DFT-r2SCAN run on Ge7Mn2Y3 [P2/m, #10] finished: DOS within ~0.4 eV of E_F = 0.544 states/eV per atom
DFT-r2SCAN run on Mg2O4Zr [C2/m, #12], (010) face, 5.0 Å film finished: ionization potential = 3.94 eV
optB88-vdW run on Hf4S4Se6Zr [Cm, #8], 2D form, 2 layers finished: ionization potential = 6.07 eV
DFT-PBEsol run on Pt3In2 [P63/mmc], Lu substituting for In (site 1 of 3), 1 in 16 finished: substitution energy E_sub = -1.64 eV
HSE06+D3(BJ) run on Se6TaTe2W3 [P3m1, #156], substitutional As impurity at the Se site (site 6 of 6), 1 in 18 finished: substitution energy E_sub = 1.48 eV
HISS run on Sr5As3 [P63/mcm], Ge substituting for As, 1 in 12 finished: DOS within ~0.4 eV of E_F = 0.196 states/eV per atom
HISS run on GeTe2Y3 [Immm, #71], (100) face, 6.3 Å film finished: calculated bandgap energy = 0.00 eV
DFT-PBEsol run on IrLa3Pd2Sn3 [P-62m, #189], (10-10) face, 13.1 Å film finished: surface formation energy = 1.18 J/m²